Calculated properties

rev-vdW-DF2 run on CO2 on the (10-15) surface of ruthenium precovered with 8.9 oxygen atoms per nm², simulation cell of 1.35 nm² in the surface plane (remark: the search may have missed a lower arrangement of the layer) finished: max. O-C bond length (adsorbate) = 1.18 Å